First-principles data

Fe1 Pd1 Si2 Y1 (space group I$\bar{4}$m2, tetragonal) by r2SCAN -> bare plasma frequency ω$_{pl}$ 2.69 eV, v$_{F}$,rms 2.64 ×10⁵ m/s, ρλ 19.1 ×10⁻¹⁶ Ω m², lowest plasma frequency ω$_{p}$ 2.62 eV, largest principal plasma frequency 2.81 eV, resistivity–mean free path product along the best axis 18.3 ×10⁻¹⁶ Ω m²
VTc2Se4 (space group P1) by r2SCAN -> bare plasma frequency ω$_{pl}$ 0.46 eV, v$_{F}$,rms 1.68 ×10⁵ m/s, ρλ 468 ×10⁻¹⁶ Ω m², lowest plasma frequency ω$_{p}$ 0.23 eV, largest principal plasma frequency 0.70 eV, resistivity–mean free path product along the best axis 228 ×10⁻¹⁶ Ω m²
Ge3 Ir2 Mg2 (space group C2/m, monoclinic) by r2SCAN -> bare plasma frequency ω$_{pl}$ 4.68 eV, v$_{F}$,rms 7.41 ×10⁵ m/s, ρλ 18.2 ×10⁻¹⁶ Ω m², lowest plasma frequency ω$_{p}$ 3.71 eV, largest principal plasma frequency 5.49 eV, resistivity–mean free path product along the best axis 14.2 ×10⁻¹⁶ Ω m²
Ga2 Ta1 V2 (space group C2/m, monoclinic) by r2SCAN -> bare plasma frequency ω$_{pl}$ 3.38 eV, v$_{F}$,rms 3.61 ×10⁵ m/s, ρλ 16.6 ×10⁻¹⁶ Ω m², lowest plasma frequency ω$_{p}$ 2.69 eV, largest principal plasma frequency 3.72 eV, resistivity–mean free path product along the best axis 14.2 ×10⁻¹⁶ Ω m²
MnPt6Ag (space group P4/mmm) by r2SCAN -> bare plasma frequency ω$_{pl}$ 4.59 eV, v$_{F}$,rms 3.84 ×10⁵ m/s, ρλ 10.0 ×10⁻¹⁶ Ω m², lowest plasma frequency ω$_{p}$ 4.24 eV, largest principal plasma frequency 4.75 eV, resistivity–mean free path product along the best axis 9.39 ×10⁻¹⁶ Ω m²
Ca2 In1 Pt4 Sn3 (space group P$\bar{4}$m2, tetragonal) by r2SCAN -> bare plasma frequency ω$_{pl}$ 4.65 eV, v$_{F}$,rms 6.26 ×10⁵ m/s, ρλ 14.7 ×10⁻¹⁶ Ω m², lowest plasma frequency ω$_{p}$ 2.96 eV, largest principal plasma frequency 5.30 eV, resistivity–mean free path product along the best axis 11.4 ×10⁻¹⁶ Ω m²
ordered BaGe$_{0.5}$Si$_{1.5}$ (space group Fmmm, orthorhombic) by r2SCAN -> bare plasma frequency ω$_{pl}$ 4.17 eV, v$_{F}$,rms 5.78 ×10⁵ m/s, ρλ 17.5 ×10⁻¹⁶ Ω m², lowest plasma frequency ω$_{p}$ 2.19 eV, largest principal plasma frequency 5.43 eV, resistivity–mean free path product along the best axis 11.2 ×10⁻¹⁶ Ω m²
Mn1 Sc1 Si1 (space group P4/nmm, tetragonal) by r2SCAN -> bare plasma frequency ω$_{pl}$ 1.75 eV, v$_{F}$,rms 1.66 ×10⁵ m/s, ρλ 27.7 ×10⁻¹⁶ Ω m², lowest plasma frequency ω$_{p}$ 1.62 eV, largest principal plasma frequency 1.99 eV, resistivity–mean free path product along the best axis 22.2 ×10⁻¹⁶ Ω m²
La4 Se1 Sn1 Te2 (space group P2/m, monoclinic) by r2SCAN+rVV10 -> bare plasma frequency ω$_{pl}$ 3.26 eV, v$_{F}$,rms 5.43 ×10⁵ m/s, ρλ 26.2 ×10⁻¹⁶ Ω m², lowest plasma frequency ω$_{p}$ 3.06 eV, largest principal plasma frequency 3.54 eV, resistivity–mean free path product along the best axis 23.5 ×10⁻¹⁶ Ω m²
Ir2 Pt1 Rh1 (space group P4mm, tetragonal) by r2SCAN -> bare plasma frequency ω$_{pl}$ 7.71 eV, v$_{F}$,rms 5.72 ×10⁵ m/s, ρλ 4.98 ×10⁻¹⁶ Ω m², lowest plasma frequency ω$_{p}$ 6.70 eV, largest principal plasma frequency 8.17 eV, resistivity–mean free path product along the best axis 4.38 ×10⁻¹⁶ Ω m²
Ca1 Ga1 O5 Te1 (space group C2/c, monoclinic) by r2SCAN -> bare plasma frequency ω$_{pl}$ 1.46 eV, v$_{F}$,rms 3.28 ×10⁵ m/s, ρλ 80.8 ×10⁻¹⁶ Ω m², lowest plasma frequency ω$_{p}$ 0.65 eV, largest principal plasma frequency 2.27 eV, resistivity–mean free path product along the best axis 36.1 ×10⁻¹⁶ Ω m²
Ir4 Mg1 (space group I4/m, tetragonal) by r2SCAN -> bare plasma frequency ω$_{pl}$ 3.25 eV, v$_{F}$,rms 3.24 ×10⁵ m/s, ρλ 16.6 ×10⁻¹⁶ Ω m², lowest plasma frequency ω$_{p}$ 2.95 eV, largest principal plasma frequency 3.78 eV, resistivity–mean free path product along the best axis 12.4 ×10⁻¹⁶ Ω m²
Mn2Ni9In (space group P4/mmm) by r2SCAN -> bare plasma frequency ω$_{pl}$ 4.98 eV, v$_{F}$,rms 4.58 ×10⁵ m/s, ρλ 10.7 ×10⁻¹⁶ Ω m², lowest plasma frequency ω$_{p}$ 4.69 eV, largest principal plasma frequency 5.11 eV, resistivity–mean free path product along the best axis 9.61 ×10⁻¹⁶ Ω m²
Al1 Sr2 Zn1 (space group R3m, rhombohedral) by r2SCAN+rVV10 -> bare plasma frequency ω$_{pl}$ 3.46 eV, v$_{F}$,rms 4.45 ×10⁵ m/s, ρλ 20.0 ×10⁻¹⁶ Ω m², lowest plasma frequency ω$_{p}$ 3.37 eV, largest principal plasma frequency 3.62 eV, resistivity–mean free path product along the best axis 16.6 ×10⁻¹⁶ Ω m²
Au2 Mg1 Pt5 (space group I4/mmm, tetragonal) by r2SCAN -> bare plasma frequency ω$_{pl}$ 4.06 eV, v$_{F}$,rms 3.41 ×10⁵ m/s, ρλ 12.9 ×10⁻¹⁶ Ω m², lowest plasma frequency ω$_{p}$ 2.91 eV, largest principal plasma frequency 4.53 eV, resistivity–mean free path product along the best axis 10.1 ×10⁻¹⁶ Ω m²
Al1 Ga2 Ge2 Ru1 Sc3 (space group Amm2, orthorhombic) by r2SCAN -> bare plasma frequency ω$_{pl}$ 2.10 eV, v$_{F}$,rms 3.53 ×10⁵ m/s, ρλ 40.4 ×10⁻¹⁶ Ω m², lowest plasma frequency ω$_{p}$ 1.77 eV, largest principal plasma frequency 2.55 eV, resistivity–mean free path product along the best axis 27.8 ×10⁻¹⁶ Ω m²